DFT results

Compound & System & Theory & Remark & Result \\
\hline
bare W(110) slab & (cyclopentadienyl)tris(dimethylamido)hafnium adsorbed on a full inhibitor layer of butyltrihydroxysilane (bound by Si(nBu)(OH)3 → SiC4H11O3* + ½ H2; 5.4 per nm²), 1.48 nm² supercell & optB88-vdW//r²SCAN+rVV10 & not checked against measurements & molecular adsorption energy (negative if bound) -0.77 eV \\
amorphous SiO2 with 4.1 OH per nm², carrying the product of O-H* + Ru(EtCp)(NC4H4) → O-Ru(EtCp)* + pyrrole & H2 adsorbed, 1.45 nm² cell & rev-vdW-DF2//r²SCAN+rVV10 & not checked against measurements; one patch of a glass that a learned potential made; the precursor's own reaction is doubtful; the slab has a lower form & molecular adsorption energy (negative if bound) -0.36 eV \\
bare Ru(0001) & bis(ethylcyclopentadienyl)ruthenium adsorbed on a full inhibitor layer of butyl(dimethylamino)dimethylsilane (bound by SiMe2(nBu)(NMe2) → SiC8H20N* + ½ H2; 1.9 per nm²), 1.57 nm² cell, gas at 10 Pa & transition-state theory on rev-vdW-DF2//r²SCAN+rVV10 & not checked against measurements; with estimated vibrations & log10 of the equilibrium fractional coverage by the intact molecule, ignoring reactions (250 °C) -8.9 \\
Mo native oxide, modeled as a-MoO$_{3}$ with 4.1 OH/nm² & reaction O-H* + MoCl5 → O-MoCl4* + HCl at a full inhibitor layer of (dimethylamino)trimethylsilane (bound by SiMe3(NMe2) + H* → SiC3H9* + C2H7N; 2.7 per nm²), less one molecule per cell,, 1.46 nm² supercell & optB88-vdW//r²SCAN+rVV10 & not checked against measurements; from a constrained structure, not a true saddle; one patch of a glass that a learned potential made; the products lie above the transition state & transition-state energy (relative to the separated reactants) -0.70 eV; shift of the transition-state energy by the inhibitor (inhibited less uninhibited surface, each at its best site) -0.26 eV \\
amorphous Al$_{2}$O$_{3}$ film surface with an areal OH density of 7.2/nm² & reaction O-H* + MoCl5 → O-MoCl4* + HCl at a full inhibitor layer of FC6H4NH2 (bound by FC6H4NH2 + OH* → C6H5NF* + H2O; 3.6 per nm²), less one molecule per cell,, supercell area 1.11 nm², p$_{gas}$ = 10 Pa & transition-state theory on HSE06-D3(BJ)//r²SCAN+rVV10 & not checked against measurements; one patch of a glass that a learned potential made; other bonds change too; the slab has a lower form; with estimated vibrations & log10 of the net rate per site in s⁻¹, ignoring competing reactions (250 °C) 1.9; log10 of the net rate per site in s⁻¹, ignoring competing reactions (400 °C) 2.1; log10 of the net rate per site in s⁻¹, ignoring competing reactions (550 °C) 1.6 \\
bare Cu(111) slab & reaction C5H9O2* → C4H9* + CO2 at a full inhibitor layer of pivalic acid (bound by tBuCOOH → C5H9O2* + ½ H2; 3.4 per nm²), 1.48 nm² supercell & transition-state theory on optB88-vdW//r²SCAN+rVV10 & r2SCAN+rVV10 missed its lab check on layers' densities and losses; with estimated vibrations & Arrhenius activation energy of the forward reaction (250 °C) 2.76 eV; log10 of the rate constant of the forward reaction in s⁻¹ (250 °C) -13.5 \\
non-crystalline Si$_{3}$N$_{4}$ with 4.3 surface NH$_{2}$ and 4.3 surface NH per square nanometer & reaction N-H* + Ir(acac)3 → N-Ir(acac)2* + Hacac (Ir(acac)3 = tris(acetylacetonato)iridium), supercell area 2.33 nm², p$_{gas}$ = 10 Pa & transition-state theory on HSE06-D3(BJ)//r²SCAN+rVV10 & not checked against measurements; its edge-sharing tetrahedra may be unusually reactive; one patch of a glass that a learned potential made; the slab has a lower form & Arrhenius activation energy of desorption of the gaseous product (250 °C) 1.20 eV; log10 of the rate constant of desorption of the gaseous product in s⁻¹ (250 °C) 8.5 \\
bare tetragonal W2N(001), of the β-Mo2N type & tetrakis(dimethylamido)hafnium adsorbed, 1.46 nm² cell & transition-state theory on r²SCAN+rVV10 & not checked against measurements; the slab has a lower form & Arrhenius activation energy of molecular desorption (250 °C) 4.80 eV; log10 of the prefactor of molecular desorption in s⁻¹ (250 °C) 24.6; log10 of the rate constant of molecular desorption in s⁻¹ (150 °C) -32.5; log10 of the rate constant of molecular desorption in s⁻¹ (250 °C) -21.6; log10 of the rate constant of molecular desorption in s⁻¹ (350 °C) -14.2; log10 of the rate constant of molecular desorption in s⁻¹ (450 °C) -8.9 \\
amorphous HfO$_{2}$ film surface with an areal OH density of 6.7/nm² & reaction O-H* + HfCl4 → O-HfCl3* + HCl at a full inhibitor layer of phenylphosphonic acid (bound by PhPO3H2 + OH* → PC6H5O3* + H* + H2O; 3.3 per nm²), less one molecule per cell,, 1.19 nm² supercell & optB88-vdW//r²SCAN+rVV10 & not checked against measurements; one patch of a glass that a learned potential made & reaction energy (from the separated reactants to the separated products) -0.68 eV \\
bare TiN(100) & bis(cyclopentadienyl)nickel adsorbed, 1.16 nm² cell & transition-state theory on r²SCAN+rVV10 & not checked against measurements; the adsorbed molecule has a nearly broken bond & Arrhenius activation energy of molecular desorption (250 °C) 1.77 eV; log10 of the prefactor of molecular desorption in s⁻¹ (250 °C) 16.9; log10 of the rate constant of molecular desorption in s⁻¹ (150 °C) -4.2; log10 of the rate constant of molecular desorption in s⁻¹ (250 °C) -0.2; log10 of the rate constant of molecular desorption in s⁻¹ (350 °C) 2.6; log10 of the rate constant of molecular desorption in s⁻¹ (450 °C) 4.5 \\
model native oxide of W: a-WO$_{3}$, 4.1 OH nm⁻² & reaction C4H10O3P* + H* → C4H10 + HO3P* at a full inhibitor layer of butylphosphonic acid (bound by BuPO3H2 + OH* → PC4H10O3* + H2O; 1.4 per nm²), 1.46 nm² supercell & transition-state theory on ωB97M-V//r²SCAN+rVV10 & r2SCAN+rVV10 missed its lab check on layers' densities and losses; a lower path may exist; one patch of a glass that a learned potential made; other bonds change too; with estimated vibrations & log10 of the net rate per site in s⁻¹, ignoring competing reactions (150 °C) -20.5; log10 of the net rate per site in s⁻¹, ignoring competing reactions (250 °C) -14.1; log10 of the net rate per site in s⁻¹, ignoring competing reactions (350 °C) -9.7; log10 of the net rate per site in s⁻¹, ignoring competing reactions (450 °C) -6.6 \\
native cobalt oxide, modelled as wurtzite CoO(0001) with 5.7 bridging OH/nm² & reaction Ru(tmm)(CO)3 → Ru(tmm)(CO)2* + CO (Ru(tmm)(CO)3 = tricarbonyl(trimethylenemethane)ruthenium) at a full inhibitor layer of 3-hexyne (bound by hexyne + H* → C6H11*; 2.8 per nm²), less one molecule per cell,, 1.40 nm² supercell & HSE06-D3(BJ)//r²SCAN+rVV10 & not checked against measurements & reaction energy (from the separated reactants to the adsorbed products) 0.54 eV; reaction energy (from the separated reactants to the separated products) 0.54 eV \\
bare Pt(111) slab & reaction [C5H4N]* + Hf(NMe2)4 → NMe2* + [C5H4N]Hf(NMe2)3* (Hf(NMe2)4 = tetrakis(dimethylamido)hafnium) at a full inhibitor layer of pyridine (bound by pyridine → C5H4N* + ½ H2; 4.2 per nm²), supercell area 1.67 nm², p$_{gas}$ = 10 Pa & transition-state theory on rev-vdW-DF2//r²SCAN+rVV10 & not checked against measurements; from a constrained structure, not a true saddle; with estimated vibrations & log10 of the rate constant of the reaction from the adsorbed state in s⁻¹ (250 °C) -26.3 \\
amorphous InGaZnO$_{4}$ film surface with an areal OH density of 6.9/nm² & (1-ethyl-1,4-cyclohexadiene)(ethylbenzene)ruthenium adsorbed, 1.16 nm² supercell & transition-state theory on rev-vdW-DF2//r²SCAN+rVV10 & not checked against measurements; crowded by its periodic images; one patch of a glass that a learned potential made; the slab has a lower form & Arrhenius activation energy of molecular desorption (250 °C) 0.91 eV; log10 of the rate constant of molecular desorption in s⁻¹ (150 °C) 7.6; log10 of the rate constant of molecular desorption in s⁻¹ (250 °C) 9.7; log10 of the rate constant of molecular desorption in s⁻¹ (350 °C) 11.1; log10 of the rate constant of molecular desorption in s⁻¹ (450 °C) 12.1 \\
4H-SiC(0001) with 1 ML of H (one atop each surface Si) & reaction Si-H* + HfCp(NMe2)3 → Si-NMe2* + HfH(C5H5)(NMe2)2 (HfCp(NMe2)3 = (cyclopentadienyl)tris(dimethylamido)hafnium), 0.98 nm² supercell & r²SCAN+rVV10 & this method missed its lab check on barriers; on the hexagonally stacked one of this polytype's two terraces & activation barrier (from the adsorbed state) 2.83 eV; transition-state energy (relative to the separated reactants) 2.23 eV \\
Si(100)-(2×1):NH$_{2}$,H (one pair per dimer, NH$_{2}$ confined to one side of the dimer row) & reaction [C4H9S]* + HfCl4 → Cl* + [C4H9S]HfCl3 at a full inhibitor layer of butanethiol (bound by BuSH + NH2* → C4H9S* + NH3; 3.4 per nm²), 1.18 nm² supercell & rev-vdW-DF2//r²SCAN+rVV10 & not checked against measurements & reaction energy (from the separated reactants to the adsorbed products) 0.00 eV \\
bare Cu(111) versus 4H-SiC(0001), with one H on each top Si atom & initial uptake of (cyclopentadienyl)tris(dimethylamido)hafnium with no inhibitor, partial pressure of the precursor: 10 Pa & transition-state theory on r²SCAN+rVV10 (no better than guessing on published processes) & this method missed its lab check on sticking probabilities; first steps on ideal surfaces, not a film's selectivity; this approach missed its lab check on selectivity; uptake on Cu(111) may be too high; uptake on H-terminated SiC is rough & log10 of the uptake rate on Cu(111) over that on H-terminated SiC (150 °C) 24.2; log10 of the uptake rate on Cu(111) over that on H-terminated SiC (250 °C) 21.0; log10 of the uptake rate on Cu(111) over that on H-terminated SiC (350 °C) 18.3 \\
hydroxylated m-ZrO$_{2}$($\bar{1}$11) with 4.5 bridging OH/nm² & reaction O-H* + HfCp2Cl2 → O-Hf(C5H5)Cl2* + CpH (HfCp2Cl2 = dichlorobis(cyclopentadienyl)hafnium), supercell area 1.33 nm², p$_{gas}$ = 10 Pa & transition-state theory on r²SCAN+rVV10 & this method missed its lab check on sticking probabilities; a higher saddle may lie on the way; a lower path may exist; other bonds change too & log10 of the reverse rate constant in s⁻¹ (250 °C) 9.5; log10 of the reaction probability per collision (250 °C) -0.1 \\
amorphous Si2N2O with 1.7 NH2, 3.4 OH and 3.4 NH per nm² & reaction N-H* + Ru(EtCp)2 → N-Ru(EtCp)* + EtCpH (Ru(EtCp)2 = bis(ethylcyclopentadienyl)ruthenium) at a full inhibitor layer of (dimethylamino)trimethylsilane (bound by SiMe3(NMe2) + H* → SiC3H9* + C2H7N; 2.5 per nm²), 1.18 nm² cell & optB88-vdW//r²SCAN+rVV10 & not checked against measurements; a higher saddle may lie on the way; from a constrained structure, not a true saddle; its edge-sharing tetrahedra may be unusually reactive; one patch of a glass that a learned potential made; the slab has a lower form & transition-state energy (relative to the separated reactants) 2.64 eV; activation barrier (from the adsorbed state) 3.52 eV; shift of the transition-state energy by the inhibitor (inhibited less uninhibited surface, each at its best site) 1.67 eV \\
bare Mo(110) slab & triisobutylaluminium adsorbed on a full inhibitor layer of aniline (bound by aniline → C6H6N* + ½ H2; 2.6 per nm²), less one molecule per cell,, 1.54 nm² supercell & optB88-vdW//r²SCAN+rVV10 & not checked against measurements & molecular adsorption energy (negative if bound) -1.86 eV \\